Calculated properties

Task: estimate the r2SCAN+rVV10 result for a (110)-oriented surface of Rb2Pb2S3 (space group I2_13).
Answer: surface energy σ 0.28 J/m²

Q: What does r2SCAN give for the (110) surface of D03 Fe3Ga (space group Fm-3m)?
A: The surface energy σ is 1.87 J/m².

Q: What does r2SCAN give for a (11-1)-oriented surface of LaMoO4 (space group C2/c)?
A: The surface energy σ is 0.86 J/m².

Q: What does r2SCAN+rVV10 give for a (102)-oriented surface of Al4SiC4 (space group Pnma)?
A: The surface energy σ is 2.24 J/m².

Task: estimate the r2SCAN+rVV10 result for a (11-20)-oriented surface of ZnInAsS (space group R3m).
Answer: surface energy σ 0.50 J/m²

Task: estimate the r2SCAN result for a (0001)-oriented surface of Mg4Rh3Ag (space group R-3m).
Answer: surface energy σ 1.48 J/m²

Task: estimate the r2SCAN+rVV10 result for a (210)-oriented surface of Cs2MoI6 (space group Fm-3m).
Answer: surface energy σ 0.23 J/m²

Task: estimate the r2SCAN result for a (11-20)-oriented surface of K2LiRuH6 (space group P-3m1).
Answer: surface energy σ 0.35 J/m²

Q: What does r2SCAN give for the (10-12) surface of Mg3Sb2 (space group P-3m1)?
A: The surface energy σ is 0.44 J/m².

Q: What does r2SCAN give for a (010)-oriented surface of Si2Se (space group Cmcm)?
A: The surface energy σ is 0.04 J/m².

Q: What does r2SCAN give for a (10-3)-oriented surface of Ni9O10 (space group P-1)?
A: The surface energy σ is 1.01 J/m².

Q: What does r2SCAN give for a (01-12)-oriented surface of Ag6CrF12 (space group R-3)?
A: The surface energy σ is 0.35 J/m².